v2-sregTM run on Sr2CoZnO2Se2 (space group P3m1, #156), uniaxial strain ∥ [11-20]: -1.5%, transverse dimensions constant (remark: not the ground state) finished: largest local magnetic moment (spin contribution) = 2.435 μ_B
HSE06 run on Pd2AuAl (space group P4/mmm, #123) finished: density of states within about 0.2 eV of the Fermi energy = 0.241 states/eV per atom, average Fermi velocity = 9.823 10⁵ m/s, isotropic shear modulus μ (Hill approximation) = 48.25 GPa, VRH-averaged elastic modulus E = 131.4 GPa, c11 = 203.9 GPa, c12 = 126.4 GPa
optB88-vdW run on Cr2FeAl (space group Pmmm, #47) (remark: doubtful) finished: density of states within about 0.4 eV of the Fermi energy = 0.887 states/eV per atom, electron spin polarization in an energy window around EF = -45.31 %, largest local magnetic moment (spin contribution) = 1.342 μ_B
PBEsol run on Cs2Al2P2S (space group C2/m, #12), +2% biaxial strain parallel to (001) finished: strain energy = 5.066 meV/atom, average of the two in-plane principal stresses (tension taken as positive) = 1.443 GPa
MGGAC run on TiNbVBi (space group I4/mmm), -1% biaxial strain in the (100) plane finished: theoretical Eg = 0.00 eV
HSE12 run on CdHgSeTe (space group R3m, #160), +3% biaxial strain parallel to (0001) finished: theoretical Eg = 0.50 eV
MACE-MPA-0 (machine-learned potential) run on CdAlNO (space group Pmc2_1, #26) finished: atomic volume = 13.1 A^3/atom
SevenNet-0+D3(BJ) (machine-learned potential) run on Rb3Cl2Br (space group P-3m1, #164) (remark: without LO-TO splitting) finished: highest phonon wavenumber at q = 0 (without LO–TO splitting) = 145 cm-1
PET-OMat-S (machine-learned potential) run on Cd5MgSTe5 (space group P3m1, #156) finished: c44 = 11.48 GPa, ν_VRH = 0.339, longitudinal sound speed in the polycrystalline material = 3.262 km s⁻¹, polycrystalline transverse sound velocity = 1.608 km s⁻¹, Debye characteristic temperature from elastic data = 165.5 K
PBEsol run on Ca2MgSe3 (space group Immm) (remark: without LO-TO splitting) finished: highest phonon wavenumber at q = 0 (without LO–TO splitting) = 226 cm-1
HSE06+D3(BJ) run on GaAlS3 (space group Cmc2_1, #36) finished: theoretical Eg = 3.40 eV
PBEsol run on Ag2Te2Se (space group C2/m, #12) finished: atomic volume = 25.2 A^3/atom
PBEsol run on TaAlN (space group P4/nmm, #129) finished: atomic volume = 13.0 A^3/atom
r2SCAN run on Rb2SnCl2Br4 (space group C2/m, #12) finished: crystal density = 3.805 g/cm^3, mean nearest-neighbour distance = 2.752 Å, lattice parameter a = 12.85 Å, cell parameter along the b axis = 7.527 Å, unit-cell edge length c = 7.618 Å, lattice parameter β (conventional cell) = 126.3 °
rev-vdW-DF2 run on Sr3BaS4 (space group Pm-3m, #221) finished: c44 = 24.50 GPa, ν_VRH = 0.229, longitudinal sound speed in the polycrystalline material = 4.961 km s⁻¹, polycrystalline transverse sound velocity = 2.943 km s⁻¹, Debye characteristic temperature from elastic data = 315.0 K
WC run on AgAlTe2 (silver aluminum telluride) (space group I-42d, #122), uniaxial strain ∥ [110]: +1.6%, transverse dimensions constant finished: theoretical Eg = 0.99 eV; vs measured: unstrained AgAlTe2 (chalcopyrite, I-42d): band gap 2.2 eV
PBEsol run on Ti3Cu2NiGaAl2 (space group Amm2) finished: lowest zone-center optical phonon frequency (negative if imaginary) = 127.5 cm-1
PET-OMat-S (machine-learned potential) run on TaVPt6 (space group Cmmm, #65), +2.4% biaxial strain parallel to (001) finished: strain energy = 23.57 meV/atom, average of the two in-plane principal stresses (tension taken as positive) = 9.947 GPa
PBEsol run on TaAgCu2 (space group Fm-3m, #225) finished: electrical resistivity at 300 K = 28.5 μΩ cm
PBEsol run on InGa3As2Sb2 (space group R3m), +1.5% biaxial strain in the (11-20) plane finished: atomic volume = 27.6 A^3/atom
r2SCAN run on Al5C3N (space group P6_3mc, #186), uniaxial strain ∥ [11-20]: +1%, transverse dimensions constant finished: low-frequency dielectric constant = 14.3
LAK run on TiVW (space group P3m1, #156) finished: theoretical Eg = 0.00 eV
PBEsol run on Ag8SF6 (space group R-3, #148) (remark: without LO-TO splitting) finished: highest phonon wavenumber at q = 0 (without LO–TO splitting) = 368 cm-1
r2SCAN run on In4As3P (space group Pm-3m, #221) finished: formation energy from the elements = -0.14 eV/atom